B4N3P (#166) by GLLB-SC → calculated band gap 4.5 eV
ordered NbW0.5Mo0.5Se4 (#44) by PBE+D3(BJ) → atomic volume 20 Å³/atom
SiO2 (silicon dioxide) (#1), biaxial ε_∥ = -0.5%, (001) plane by Vashishta (force field) → strain-induced change in total energy 0.136 meV/atom, ⟨σ_∥⟩ (tension positive) -0.252 GPa
YPdSb (#216), cell parameters taken from YNiSb by GW (G₀W₀@PBE) → calculated E_g^dir 1.580 eV